First-principles data

## BaCl2, (001) film, about 9 Å thick, with Br for the outermost Cl
HSE06 results
calculated energy band gap: 6.2 eV

## WSiC2 (P63mc), substitutional Al impurity at the Si site, 1 in 8
GGA-PBEsol results
cell length a: 3.112 Å
c lattice constant: 11.13 Å
mean dopant–neighbour distance over the 4 closest atoms: 2.004 Å
ΔV_atom/V_atom: 0.909 %

## face-centered cubic palladium, (0 0 1) slab, 11.6 Å film
r2SCAN+SOC results
density of states within about 0.2 eV of the Fermi energy: 1.965 states/eV per atom

## MoW2S3Te3, sheet
GGA-PBE results
remark: doubtful: the cell and its end members may not have kept one structure
E_mix (reference: WSTe and MoSTe sheets of the same type): -2.874 meV atom⁻¹

## Cs2PdF6 (Fm-3m), (1 1 0) slab, 6.3 Å film
r²SCAN results
remark: doubtful: it includes the strain energy of another functional's geometry
surface energy per unit area: 0.2 J/m2

## niobium nitride, (11-20) film, about 9 Å thick, with Ta for the outermost Nb
LDA results
mean nearest-neighbour distance: 2.128 Å
geometric thickness (center to center of the outermost atoms): 7.109 Å
distance from a substituted site to the nearest host atom in the film: 2.029 Å

## Li2TaNbO6 (R3), As substituting for O (site 1 of 2), 1 in 24
GGA-PBE results
net μ_spin per cell: 1 μB
highest spin moment of any atom: 0.284 μB

## LiCuAg6O4 (C2), substitutional As impurity at the O site, 1 in 8
GGA-PBE results
remark: doubtful
substitution energy E_sub: 1.3 eV

## FePtPdNi (Pmmm), substitutional Al impurity at the Pt site, 25% Al
GGA-PBEsol results
cell length a: 3.662 Å
unit-cell parameter b: 3.761 Å
c lattice constant: 3.752 Å
mean dopant–neighbour distance over the 12 closest atoms: 2.622 Å
ΔV_atom/V_atom: -0.946 %

## ZrTiN2 (P-6m2), (11-20) surface, 4.6 Å film
vdW-DF-cx results
vacuum work function: 3.0 eV

## TeSe (P2), neutral Se vacancy (next to 1 Se and 1 Te), 24-atom cell, Se-rich
PET-MAD-S 1.6 (machine-learned potential) results
remark: doubtful: it includes the strain energy of another functional's geometry
formation energy E_f: 0.6 eV

## Ga2AlN3 (P3m1), (11-20) slab, 9.5 Å film
optB86b-vdW results
E_vac − E_VBM: 5.9 eV

## In6Te7Se (C2/m), close pair
r2SCAN+D3(BJ) results
closest separation of the Se atom pair: 4.208 Å

## Si3CGe2 (I-4m2)
GGA-PBEsol results
cell length a: 3.657 Å
c lattice constant: 15.72 Å

## TaW7N8 (Pm), neutral vacant W site (site 2 of 7), 32-atom cell, from the pure elements
r2SCAN+D3(BJ)-ATM+SOC results
remark: doubtful: it includes the strain energy of another functional's geometry
formation energy E_f: -2.6 eV

## TaSnSe4 (P2/m), sheet, 1 layer
optB88-vdW results
cleavage energy E_cl: 0.4 J/m2

## GeSb2SeTe3 (R3m)
LDA results
E_form: -0.1 eV/atom

## rhombohedral antimony (R-3m), (11-20) slab, 4.4 Å film
GGA-PBE results
remark: doubtful: the k-mesh, or the interpolation on it, may be too coarse
vacuum work function: 4.3 eV
expt.: Sb (R-3m): work function = 4.56 eV (mean of literature values, surface cleanliness less certain)

## alpha-CsCl (Pm-3m), (110) surface, 5.8 Å film
HSE06@PBE results
E_vac − E_VBM: 6.5 eV
expt.: CsCl (Pm-3m): ionisation energy = 7.71 eV (photoelectric threshold)

## BaCa5 (C2/m)
GGA-PBE results
cell length a: 6.892 Å
unit-cell parameter b: 12.07 Å
c lattice constant: 6.880 Å
mass density: 2.064 g/cm^3
mean nearest-neighbour distance: 3.941 Å
β (conventional cell): 108.3 deg

## Mn3Pt (P63/mmc), (0001) surface, 4.0 Å film
GGA-PBEsol results
remark: doubtful
vacuum work function: 5.2 eV

## MgCuAl2 (Cmcm), (010) surface, 4.6 Å film
GGA-PBEsol results
mean nearest-neighbour distance: 2.521 Å
slab thickness d between the centres of the outermost atoms: 3.354 Å
shortest interatomic distance d_min: 2.456 Å

## Sn4SSe7 (Pm), substitutional P impurity at the Se site (site 4 of 7), 1 in 14
LDA results
remark: doubtful: it includes the strain energy of another functional's geometry
substitution energy E_sub: 1.6 eV

## PtNiSi2 (P4mm), substitutional Ag impurity at the Pt site, 1 in 8
PET-OMat-S (machine-learned potential) results
substitution energy E_sub: 2.1 eV

## YSc2N3 (I4/mmm)
PET-OMAD-S (machine-learned potential) results
volume: 12 Å^3/atom

## rock-salt hafnium carbide (Fm-3m), substitutional W impurity at the Hf site, 1 in 16
r²SCAN results
remark: doubtful
substitution energy E_sub: 2.1 eV

## CdHgSTe (P3m1), (11-20) slab, 8.9 Å film
PET-MAD-S 1.6+D3(BJ) (machine-learned potential) results
surface energy per unit area: 0.3 J/m2

## YSc2InN4 (I-4m2), neutral vacant Sc site (site 2 of 2), 32-atom cell, from the pure elements
PET-OMat-S+D3(BJ) (machine-learned potential) results
formation energy E_f: 9.1 eV

## low cristobalite (silica), (0 0 1) slab, 5.3 Å film
r²SCAN results
EA: 4.1 eV
expt.: SiO2 (amorphous): electron affinity = 0.9 eV (300 K, approximate)

## 1T-hafnium disulfide
PBE+D3(BJ) results
hole effective mass (harmonic mean over directions): 0.644 m_0

## beta-silicon nitride, substitutional Al impurity at the Si site, 1 in 12
GGA-PBEsol results
substitution energy E_sub: 1.5 eV

## YbSi, (001) film, about 8 Å thick
GGA-PBE results
vacuum work function: 3.3 eV